Simulation summary

| compound | symmetry | system | functional | remark | result |
|---|---|---|---|---|---|
| Ag6CuNiIn4 | Cm | - | vdW-DF3-opt2 | doubtful | mean density of states in a window of roughly ±0.4 eV centred on EF 0.345 states/eV per atom |
| Cr4In | P-1 | - | SCAN | - | mean density of states in a window of roughly ±0.4 eV centred on EF 0.711 states/eV per atom |
| ScMnNi2 | P4/mmm | - | r²SCAN | - | mean density of states in a window of roughly ±0.4 eV centred on EF 0.539 states/eV per atom; spin polarisation near the Fermi level -46.01 %; largest normal-mode wavenumber at the simulation cell's Brillouin-zone center 282.7 1/cm; largest on-site spin moment 3.886 Bohr magnetons |
| Ti3Sn2S5Se5 | P3m1 | at 4 GPa | rVV10 | - | mean density of states in a window of roughly ±0.4 eV centred on EF 0.323 states/eV per atom |